Compound; Space group; System; Functional; Remark; Result
rhombohedral Li3S3Sb; R-3; -; LDA; -; directionally averaged hole effective mass (harmonic mean) 0.882 mₑ
monoclinic K2NbO6Ta; Cm; -1% axial strain in the [001] direction; HSE; doubtful; directionally averaged hole effective mass (harmonic mean) 1.498 mₑ
CdMgS2; I-42d; -; SCAN+rVV10; -; directionally averaged hole effective mass (harmonic mean) 0.561 mₑ
TlPbSbBr6; P312; -; GGA-PBEsol; -; directionally averaged hole effective mass (harmonic mean) 0.544 mₑ
trigonal MgS2Zn; P3m1; -; GGA-PBEsol; -; directionally averaged hole effective mass (harmonic mean) 0.513 mₑ
orthorhombic NaO3Sb; Cmcm; -2% axial strain in the [010] direction; GGA-PBEsol; -; "directionally averaged hole effective mass (harmonic mean) 1.400 mₑ; elastic strain energy 4.259 meV atom⁻¹; uniaxial stress (tension positive) -5.742 GPa"
orthorhombic AuRbS2; Cmcm; -; HSE; doubtful; directionally averaged hole effective mass (harmonic mean) 1.229 mₑ
orthorhombic Na2NiO2; Immm; biaxially strained by -1% in the (100) plane; r²SCAN; -; "directionally averaged hole effective mass (harmonic mean) 3.436 mₑ; elastic strain energy 1.450 meV atom⁻¹; mean in-plane stress σ_∥ (positive = tensile) -1.958 GPa"
S3Sb4Se3; -; atomically thin sheet, under an in-plane biaxial strain of +1%; GGA-PBEsol; -; "directionally averaged hole effective mass (harmonic mean) 0.378 mₑ; elastic strain energy 0.792 meV atom⁻¹; average in-plane stress σ_2D (+ tensile, − compressive) 0.377 N/m"
tetragonal CaF4Sr; P4/mmm; -; GGA-PBEsol; doubtful; directionally averaged hole effective mass (harmonic mean) 3.119 mₑ
orthorhombic AsKO6Zr2; Amm2; under 6 GPa pressure; r²SCAN; -; directionally averaged hole effective mass (harmonic mean) 1.849 mₑ
tetragonal SeTe4Zn5; I-4m2; -; vdW-DF2; -; directionally averaged hole effective mass (harmonic mean) 0.133 mₑ
trigonal Hf3NiPt2Si3; P3m1; -; r²SCAN; -; "directionally averaged hole effective mass (harmonic mean) 0.542 mₑ; G_VRH 79.14 GPa; VRH-averaged elastic modulus E 205.8 GPa; elastic stiffness constant C11 280.2 GPa; elastic stiffness constant C12 122.1 GPa"
monoclinic P4S9; P2_1/c; -; r²SCAN+D3(BJ); doubtful; directionally averaged hole effective mass (harmonic mean) 2.931 mₑ
monoclinic GeMgN2; Cm; -; GGA-PBEsol; doubtful; directionally averaged hole effective mass (harmonic mean) 1.335 mₑ
monoclinic C2N2Se2Zn; P2_1/c; -; r²SCAN+D3(BJ); -; directionally averaged hole effective mass (harmonic mean) 1.604 mₑ
tetragonal Ga6InP7; I-4m2; biaxially strained by +2% in the (110) plane; r²SCAN; -; "directionally averaged hole effective mass (harmonic mean) 0.225 mₑ; elastic strain energy 6.918 meV atom⁻¹; mean in-plane stress σ_∥ (positive = tensile) 2.693 GPa"
monoclinic C16H28N2S2Zn; C2; -; r²SCAN; -; directionally averaged hole effective mass (harmonic mean) 2.438 mₑ
Al2ZnSnN4; Pm; on the lattice of Sc2ZnSnN4; GGA-PBEsol; -; "directionally averaged hole effective mass (harmonic mean) 0.368 mₑ; G_VRH 73.29 GPa; VRH-averaged elastic modulus E 168.7 GPa; Hill-averaged Poisson ratio 0.151; longitudinal sound velocity v_l (polycrystalline) 6.348 km/s"
monoclinic Cl6MgSn2; C2/m; -; rev-vdW-DF2; -; "directionally averaged hole effective mass (harmonic mean) 1.691 mₑ; G_VRH 8.58 GPa; VRH-averaged elastic modulus E 22.52 GPa; Hill-averaged Poisson ratio 0.312"
tetragonal Ag2MgSiTe4; I-42m; -0.5% axial strain in the [110] direction; LDA; -; directionally averaged hole effective mass (harmonic mean) 0.215 mₑ
rhombohedral S; R-3; -; r²SCAN; doubtful; directionally averaged hole effective mass (harmonic mean) 2.924 mₑ
tetragonal O6SeY2; I-42m; -; HSE; doubtful: two programs disagree under PBEsol; directionally averaged hole effective mass (harmonic mean) 1.732 mₑ
rhombohedral BiHRbY; R3m; in the unit cell of RbInBiH; HSE12s; doubtful; directionally averaged hole effective mass (harmonic mean) 1.494 mₑ